Computed values

[r2SCAN+rVV10] Bi6Hf9Te16 [P-1]: heat of formation = -0.74 eV/atom
[HSE06 with spin-orbit coupling where it matters, at 300 K] Ag2GeBr4 [Cm]: hole density-of-states effective mass (HSE06) = 0.33 m_e
[HSE06] K3DySc2O6 [I-42d]: heat of formation = -2.75 eV/atom
[r2SCAN+rVV10] BaC6 [P6_3/mmc]: net spin moment = 0.00 μ_B/atom
[r2SCAN] Mg2FeIr2 [P4/nmm]: K0 = 115 GPa
[r2SCAN] ScGe4Te2 [R-3m]: net spin moment = 0.00 μ_B/atom
[r2SCAN+rVV10] Ta8As3Se [P4mm]: K0 = 109 GPa
[r2SCAN] Cs18Ti4O17 [P-1]: net spin moment = 0.00 μ_B/atom
[r2SCAN] Ba2MoO5 [Pna21]: heat of formation = -2.82 eV/atom
[derived from HSE06, and from the study of a defect (r2SCAN, against HSE06's band edges, with one trapped carrier's self-interaction removed), and from the study of a defect (r2SCAN, against HSE06's band edges)] α-LiGaGeO4, hydrogen interstitial: ΔEf(H⁺) for EF at the donor level of hydrogen = 1.92 eV
[r2SCAN] In2GaAlAs4 [Pc]: rigidity modulus = 36 GPa, tensile modulus = 91 GPa
[r2SCAN+rVV10] Cd27Te23Se4 [F-43m]: heat of formation = -0.50 eV/atom
[r2SCAN] Ni3GeN [Pm-3m], (100)-oriented surface, no spin: γ_surf = 0.69 J/m2
[r2SCAN0] Ca7Mg16BeF48 [Pm]: theoretical electronic band gap = 9.79 eV
[r2SCAN] AlN [Pbam]: calculated density = 3.22 g cm⁻³, formation energy with respect to competing phases = 27 meV/atom, cohesion energy = 5.79 eV/atom; vs measured: AlN (2H, P63mc): density = 3.26 g/cm³; AlN (P63mc): cohesive energy = 266.96 kcal/mol (enthalpy of atomisation at 298.15 K)
[r2SCAN+rVV10] antimony telluride [P-3c1]: interlayer slip barrier per unit area = 1.01 meV/Å^2
[HSE06+D3] ZnAlPS [R3m]: net spin moment = 0.00 μ_B/atom
[r2SCAN] ScNiAs [F-43m]: net spin moment = 0.00 μ_B/atom
[r2SCAN] strontium magnesium tantalate [P2_1/c], (211)-oriented surface: γ_surf = 1.32 J/m2
[r2SCAN] InBrF2 [C222_1]: theoretical electronic band gap = 2.09 eV
[r2SCAN+rVV10] SrCuP [P6_3/mmc]: calculated density = 4.93 g cm⁻³, formation energy with respect to competing phases = -125 meV/atom, cohesion energy = 4.17 eV/atom
[r2SCAN] Ir9HgSn8Bi2 [R-3m]: net spin moment = 0.00 μ_B/atom
[r2SCAN] Pt2CuAl [P4/mmm], (112) surface: work function = 4.77 eV
[r2SCAN+rVV10] CsZn4Ga3Al2Te3Se9 [P1]: calculated density = 5.01 g cm⁻³, formation energy with respect to competing phases = 10 meV/atom, cohesion energy = 3.38 eV/atom
[r2SCAN+rVV10] KPb14RuO16 [P4mm], (103) surface: γ_surf = 0.39 J/m2
[r2SCAN+rVV10] Pd19Ga2Te30Br6 [P-1]: net spin moment = 0.00 μ_B/atom
[r2SCAN] MgNi2Ga [Fm-3m]: rigidity modulus = 46 GPa, tensile modulus = 124 GPa
[r2SCAN] LiTi2Ta6Nb10C15S6 [P31m]: formation energy with respect to competing phases = 25 meV/atom, cohesion energy = 7.26 eV/atom, Fermi-level density of states = 0.17 per eV per atom
[r2SCAN] CoNiSi4 [P4/mmm], (101)-oriented surface, slab: large: r2SCAN-calculated hydrogen adsorption energy ΔE_H = -0.33 eV
[r2SCAN] Tb3Pd3Ga8 [Imm2], (100) surface: γ_surf = 1.13 J/m2
[r2SCAN] CsTi2OTe2 [P4/mmm]: rigidity modulus = 32 GPa, tensile modulus = 76 GPa
[r2SCAN] ScHfSb [P4/nmm]: K0 = 94 GPa